Within r²SCAN, from the optical spectrum, shandite-type Pd3Pb2S2 is found to have a plasma frequency ωp of the free electrons of 1.77 eV.
A (107)-oriented surface of tetragonal TaW2Si6 (I4/mmm) was studied in r²SCAN, where its surface energy per unit area equals 2.4 J m⁻².
Within r²SCAN, monoclinic CdZnSiTe2Se2 (C2) is found to have a D_calc of 5.19 g/cm^3, a formation energy with respect to competing phases of 51 meV atom⁻¹ and an E_coh of 2.90 eV per atom.
A (101)-oriented surface of tetragonal LiCa2SbO (P4/mmm) was studied in r²SCAN+rVV10, where its E_vac − E_VBM equals 3.0 eV.